First-principles data

Compound	Space group	System	Functional	Result
ordered W0.5Mo0.5S1.25Se0.75	-	two-dimensional crystal, +3.6% uniaxial strain in its plane, at right angles to a shortest lattice vector	r²SCAN	resulting in-plane strain in the transverse direction -0.753 %
trigonal Ga5BN4As2	No. 156	-	GGA-PBEsol	mean atomic volume 13.4 Å^3/atom
tetragonal AgLi2N	No. 123	-	PBE+D3(BJ)	mean atomic volume 15.3 Å^3/atom
monoclinic IrPdNi2Si2Ge2	No. 6	-	GGA-PBEsol	mean atomic volume 13.8 Å^3/atom
Mn2AsCl	P4mm	+2.4% biaxial strain in the (001) plane	HSEsol	largest local magnetic moment (spin contribution) 4.221 μB
HfTiFe2H2	Amm2	-	GGA-PBEsol	magnetic moment 0.09 μB/atom
monoclinic ordered In0.4Ga0.2Al0.4P	No. 8	-	GGA-PBE	density 3.687 g/cc; average nearest-neighbor distance 2.420 Å; a-axis length 20.86 Å; lattice constant b 4.012 Å; lattice parameter c 5.685 Å; angle between the a and c axes of the conventional cell 105.8 °
orthorhombic ordered In0.8Al0.2P	No. 44	at 4 GPa	GLLB-SC	electron effective mass m* 0.13 mₑ